formula; symmetry; case; measured; theory; remark; result
Co3NiSiGe; Pm; +4.5% biaxial strain in the (010) plane; -; PBE; -; "density of states within about 0.4 eV of the Fermi level 0.917 states/eV per atom; spin polarisation near the Fermi level -33.07 %; largest spin moment on one atom 0.817 μB; energy relative to the unstrained cell 35.11 meV/atom; mean in-plane stress, positive in tension 10.01 GPa"
GeSnO3; Pm-3m; -; -; PBEsol; -; lowest optical phonon at the zone centre (negative if imaginary) -240.5 cm⁻¹
Tl6VNbO8; Amm2; biaxially strained by +1.6% in the (001) plane, cell otherwise fixed; -; PBE; -; "energy relative to the unstrained cell 0.705 meV/atom; mean in-plane stress, positive in tension 0.645 GPa"
Tl3AsS3; R3m; -1% biaxial strain in the (11-20) plane; -; LDA; -; mean electron mass 0.29 electron masses
InSc2BN4; Cm; (010) in-plane biaxial strain of -0.75%; -; RPBE; doubtful: this method may have relaxed the cell to another structure than the given one; volume 15 Å³ per atom
alpha-Cr2O3; -; strained +3.6% in shear between [11-20] and [1-100]; unstrained Cr2O3 (R-3c): ordered moment 2.76 μB (for Cr, extrapolated to 0 K); LDA; -; "largest spin moment on one atom 2.175 μB; energy relative to the unstrained cell 2.173 meV/atom; shear stress 2.221 GPa"
Mo2S2SeTe; P3m1; uniaxial strain ∥ [0001]: -1%; -; SCAN; -; theoretical band gap 0.2 eV
SnGeSi; P3m1; uniaxial strain ∥ [11-20]: -3%; -; PBE+D3(BJ); -; volume 26 Å³ per atom